With HSE06 + SOC, we obtain for holes in Bi2Ge3Se6 (R3m, rhombohedral) a thermoelectric power at 300 K and a carrier density of 1e+21 cm⁻³ of 6 μV K⁻¹.

With r2SCAN with HSE06 band edges, we obtain for Mn_Mo in Y6MoO12 (R-3, rhombohedral) (at the chemical potential limit most favorable to the defect) a formation energy for E_F in the middle of the band gap of 1.67 eV.

Calculations on (O2)ZrF5 (Cmmm, orthorhombic) with r2SCAN+rVV10 shifted to the HSE06 gap yield a direct absorption coefficient at 589 nm of 29 per μm.

With r2SCAN+rVV10 with HSE06 band edges, we obtain for cubic silicon(111) grown on trigonal CaIr2P2(0001) (remark: this method missed its lab check) a conduction band step from CaIr2P2 to Si of 0.13 eV.

Calculations on Cs2NaMoCl6 double perovskite (Fm-3m) with r2SCAN + SOC yield a Cl orbital moment for magnetization along the c axis of 0.002 Bohr magnetons and a m_orb(Cl) for M ∥ a of 0.002 Bohr magnetons.

With r2SCAN, we obtain for LaIr3Ga2 (P6/mmm, hexagonal) an Ir-site V_zz of -16.0 ×10²¹ V/m² and an asymmetry parameter η of the Ir EFG tensor of 0.87.

With r2SCAN + SOC, we obtain for electron carriers in ZrTi2N4 (Cmcm, orthorhombic) (remark: The undoped crystal's own electrons and holes change the coefficient by 10 μV/K or more up to 10²⁰ per cm³ at 300 K, up to 10²¹ at 600 K and up to 10²¹ at 900 K, and the second set's often at heavier doping and lower temperature too. Those values, of which some even have their sign reversed, hang on the overlap, and on giving electrons and holes the same relaxation time. r2SCAN can close a real gap. HSE06 gives these bands no gap) a thermoelectric power at 300 K and a carrier density of 1e+20 cm⁻³ of 1 μV K⁻¹.

With r2SCAN+U+rVV10, we obtain for NiIrCl6 (P-31c) an absolute value of the spin moment μ_S at the Ir site (SOC included) of 0.21 Bohr magnetons and a total spin moment (SOC included) of 1.55 μB per formula unit.

With r2SCAN+rVV10, we obtain for PdPtTe3 (R-3m, rhombohedral) a Pd-site V_zz of 0.28 ×10²¹ V/m², an unsigned quadrupole coupling constant (QCC) of Pd of 4.54 MHz, a position of the highest-frequency peak in the palladium NQR spectrum of 1.36 MHz, a Pt-site V_zz of 7.37 ×10²¹ V/m² and an asymmetry parameter η of the Pt EFG tensor of 0.00.

Calculations on AgTaO3 (silver tantalate) (P4/mbm, tetragonal) with GW (G₀W₀@r2SCAN) yield a calculated direct gap E_g^dir of 3.70 eV, a QP weight at the VBM of 0.75, a Z(CBM) of 0.80, a calculated E_g^SOC of 3.53 eV and a calculated smallest direct gap including spin–orbit coupling (SOC) of 3.63 eV.

Calculations on MgAl2TeSe3 (P1, triclinic) with r2SCAN+rVV10 yield a Te rms displacement from equilibrium along a, ⟨u_a²⟩^(1/2), at 298 K of 0.108 Å, a Te rms displacement from equilibrium along b, ⟨u_b²⟩^(1/2), at 298 K of 0.108 Å, an rms vibrational amplitude of tellurium in the c direction at 298 K of 0.118 Å, a Se rms displacement from equilibrium along a, ⟨u_a²⟩^(1/2), at 298 K of 0.110 Å, a Se rms displacement from equilibrium along b, ⟨u_b²⟩^(1/2), at 298 K of 0.110 Å and an rms vibrational amplitude of selenium in the c direction at 298 K of 0.104 Å.

Calculations on Y3RhIr2Zn2In (Amm2) with r2SCAN yield an asymmetry parameter η of the Rh EFG tensor of 0.14, an Ir-site V_zz of 23.9 ×10²¹ V/m², an asymmetry parameter η of the Ir EFG tensor of 0.03, an unsigned quadrupole coupling constant (QCC) of Ir of 473 MHz and a position of the highest-frequency peak in the iridium NQR spectrum of 236 MHz.

Calculations on Cd4ZnO5 (I4, tetragonal) with r2SCAN yield an rms vibrational amplitude of cadmium in the c direction at 298 K of 0.079 Å, a root-mean-square displacement of cadmium perpendicular to the c axis at 298 K of 0.077 Å, an rms vibrational amplitude of zinc in the c direction at 298 K of 0.117 Å, a root-mean-square displacement of zinc perpendicular to the c axis at 298 K of 0.082 Å, an rms vibrational amplitude of oxygen in the c direction at 298 K of 0.102 Å and a root-mean-square displacement of oxygen perpendicular to the c axis at 298 K of 0.091 Å.

Calculations on Y2Au2Si3 (Cmcm) with r2SCAN yield an Au-site V_zz of -10.3 ×10²¹ V/m², an asymmetry parameter η of the Au EFG tensor of 0.11, an unsigned quadrupole coupling constant (QCC) of Au of 137 MHz and a position of the highest-frequency peak in the gold NQR spectrum of 68.4 MHz.

With r2SCAN, we obtain for Sc4Cu3Au2 (C2/m, monoclinic) an Au-site V_zz of 9.27 ×10²¹ V/m², an asymmetry parameter η of the Au EFG tensor of 0.33, an unsigned quadrupole coupling constant (QCC) of Au of 123 MHz and a position of the highest-frequency peak in the gold NQR spectrum of 62.4 MHz.

Calculations on Ba3CuAu (C2/m, monoclinic) with r2SCAN+rVV10 yield an unsigned quadrupole coupling constant (QCC) of Au of 92.4 MHz and a position of the highest-frequency peak in the gold NQR spectrum of 49.5 MHz.

With r2SCAN, we obtain for Fe5B3 (I4/mcm, tetragonal) a CIELAB yellow-blue coordinate b* of 2 and a chroma (C*_ab) of 2.

Calculations on La5AlGe2 (I4/mcm, tetragonal) with r2SCAN yield a net magnetization of 0.00 μB per atom.

With r2SCAN, we obtain for Sr8Ag2Si (Cm, monoclinic) a free-carrier plasma frequency of 0.71 eV, a root-mean-square Fermi velocity of 1.35 ×10⁵ m/s, a ρ_0 × λ of 147 ×10⁻¹⁶ Ω m², an ω_p,min of 0.56 eV, a highest plasma frequency ω_p in any direction of 0.86 eV and a ρλ product along the best axis of 106 ×10⁻¹⁶ Ω m².

Calculations on the 197Au Mössbauer resonance in CaAu2In (P6_3/mmc, hexagonal) with r2SCAN yield a quadrupole splitting (QS) at the Au site of -0.27 mm/s, an Au-site V_zz of -2.52 ×10²¹ V/m² and an asymmetry parameter η of the Au EFG tensor of 0.00.

With r2SCAN with HSE06 band edges, we obtain for Gd_Ga in beta-gallia (4i site at (0.34, 0, 0.19), under the growth conditions most favorable for the defect) a defect formation energy at the valence band maximum (q = 0) of 1.71 eV.

Calculations on the 197Au Mössbauer resonance in PtCu2Au (Pmmm, orthorhombic) with r2SCAN yield a quadrupole splitting (QS) at the Au site of 1.55 mm/s, an Au-site V_zz of 13.0 ×10²¹ V/m² and an asymmetry parameter η of the Au EFG tensor of 0.90.

With HSE06 + SOC, we obtain for electron carriers in hexagonal gallium sesquisulfide a (S²σ/τ)_max at T = 600 K of 18 ×10¹⁰ W/(m K² s) and a (S²σ/τ)_max at T = 900 K of 27 ×10¹⁰ W/(m K² s).

Calculations on holes in YCuSeS (P3m1, trigonal) with HSE06 + SOC yield a highest power factor normalised by the relaxation time at 300 K with a Seebeck coefficient of magnitude no less than 100 microvolts per K of 6.4 ×10¹⁰ W/(m K² s) and a highest power factor normalised by the relaxation time at 600 K with a Seebeck coefficient of magnitude no less than 100 microvolts per K of 27 ×10¹⁰ W/(m K² s).